Computed values

Formula  Space group  Case  Functional  Surface energy [J/m²]
lanthanum iron silicide LaFeSi  P4/nmm, tetragonal  (001) facet  DFT-r2SCAN  0.45